Computed values

| Compound | Case | Theory | d(Pt–F) for the bond broken by the reaction [angstrom] | Mayer bond order (MBO) of the Pt–F bond cleaved during the reaction | d(Al–H) for the bond broken by the reaction [angstrom] | Mayer bond order (MBO) of the Al–H bond cleaved during the reaction | Pt–H distance (bond formed in the reaction) [angstrom] | Mayer bond order (MBO) of the Pt–H bond created during the reaction |
|---|---|---|---|---|---|---|---|---|
| the product complex of the gas-phase ligand exchange PtH3F3 + AlH3 → PtH4F2 + AlH2F | triplet | ωB97X-D3(BJ) | 3.95 | 0.00 | 3.86 | 0.00 | 1.60 | 0.79 |